First-principles data

Formula	Symmetry	System	Method	H–Ga bond length at the defect (84-site supercell, single k-point) [Å]	net μ$_{spin}$ [Bohr magnetons]
indium gallium zinc oxide	P2/m	complex of the H interstitial and a vacancy on the O sublattice, row-ordered Ga/Zn, charge state +1, Cs symmetry	r2SCAN	1.787	0